cesium rubidium copper antimonide (Cs₄RbCuSb₂) (space group R3̄m), (112̄0) facet, t_film = 12.7 Å | DFT (PBEsol) | ionization potential (IP) 2.09 eV
cesium rubidium gallium fluoride (Cs₂RbGaF₆) (space group Fm3̄m), (110) facet, t_film = 6.5 Å | HSE06 hybrid DFT | ionization potential (IP) 8.07 eV
(110)-oriented NaBi₃O₄Br₂ surface (space group Amm2), t_film = 5.9 Å | r2SCAN+D4 | ionization potential (IP) 5.14 eV
Sn₄PtS₉Se (space group Cm), free-standing 2D crystal, 1L | HSE06+D3(BJ) (remark: doubtful) | ionization potential (IP) 7.13 eV
cesium cadmium tin telluride (Cs₂Cd₂SnTe₄) (space group C2/m), (010) facet, t_film = 4.6 Å | HSE06 hybrid DFT | ionization potential (IP) 4.59 eV
barium palladium sulfide (BaPdS₂) (space group Cmcm), (110) facet, t_film = 17.0 Å | mTASK | ionization potential (IP) 3.01 eV
TaOI₂ (space group C2/m), free-standing 2D crystal, 1L | HISS | ionization potential (IP) 5.94 eV
cobalt selenide (Co₂Se₃) (space group R3̄c), (0001) facet, t_film = 7.7 Å | r2SCAN meta-GGA | ionization potential (IP) 5.66 eV
Ge3S2I2 (space group C2/m), sheet, 1 layer | HISS+SOC | ionization potential (IP) 5.89 eV
CdZnTe2 (space group Pmc21), (110) surface, 3.8 Å film | HSE06 hybrid DFT | ionization potential (IP) 5.88 eV
(112̄0)-oriented KNaTeBr₆ surface (space group P312), t_film = 11.0 Å | DFT (PBEsol) | ionization potential (IP) 6.14 eV
yttrium nickel fluoride (Y₂NiF₈) (space group C2/m), (110) facet, t_film = 11.0 Å | r2SCAN meta-GGA | ionization potential (IP) 5.58 eV
HgZn2SSe2 (space group Imm2), (010) surface, 8.1 Å film | r2SCAN meta-GGA | ionization potential (IP) 5.60 eV
(010)-oriented Rb₂P₂MnS₆ surface (space group P2₁/c), t_film = 12.2 Å | DFT-LDA | ionization potential (IP) 4.17 eV
calcium zirconium oxide (Ca₂ZrO₄) (space group Pbam), (100) facet, t_film = 5.7 Å | DFT (PBEsol) | ionization potential (IP) 5.12 eV
K2NaTiOF5 (space group I4mm), (100) surface, 11.7 Å film | r2SCAN meta-GGA | ionization potential (IP) 7.15 eV